With DFT-HSE06, we obtain for AsCdFr (space group #187) a cell volume per atom of 37 Å3/atom.
With MACE-MPA-0+D3(BJ) (machine-learned potential), we obtain for BrCeCs2I5 (space group #8) a cell volume per atom of 45 Å3/atom.
With DFT-PBEsol, we obtain for Ag3Pt (space group #221) a cell volume per atom of 16 Å3/atom.
Calculations on IrRhSi2 (space group #31) (2 + 2 superlattice) with DFT-PBEsol yield a cell volume per atom of 14 Å3/atom.
With DFT-HSE06, we obtain for MgAlGaSe4 (space group P222) (1 + 1 superlattice) a cell volume per atom of 25 Å3/atom.
With DFT-r2SCAN, we obtain for Co2Cu2NbTi (space group #164) a cell volume per atom of 13 Å3/atom.
Calculations on CsErS2 (space group R-3m) with MACE-MPA-0 (machine-learned potential) yield a cell volume per atom of 29 Å3/atom.
With SevenNet-l3i5 (machine-learned potential), we obtain for Ga2SbAs (space group P3m1) (2 + 2 superlattice) a cell volume per atom of 27 Å3/atom.
With SevenNet-0 (machine-learned potential), we obtain for PY5 (space group #166) (remark: doubtful: it relaxed to a cell whose proportions differ from the given one's by over 8%) a cell volume per atom of 30 Å3/atom.
With DFT-r2SCAN, we obtain for PdPtSi (space group #186) a cell volume per atom of 15 Å3/atom.
Calculations on PdAuNiSn2 (space group P3m1) with PET-OMat-S (machine-learned potential) yield a cell volume per atom of 19 Å3/atom.
With HSE06+D3, we obtain for strontium astatide (space group #164) a cell volume per atom of 50 Å3/atom.
With PET-OMat-S (machine-learned potential), we obtain for CsGaKPb2Tl (space group #25) (1 + 1 superlattice) a cell volume per atom of 39 Å3/atom.
With DFT-HSE06, we obtain for BrClILa (space group #6) (1 + 1 superlattice) a cell volume per atom of 32 Å3/atom.
Calculations on CrFeNi8 (space group #85) (2 + 2 superlattice) with MEAM (force field) yield a cell volume per atom of 11 Å3/atom.
With PET-OMat-S (machine-learned potential), we obtain for HfTiFe4Al2 (space group P4/nmm) (2 + 2 superlattice) a cell volume per atom of 13 Å3/atom.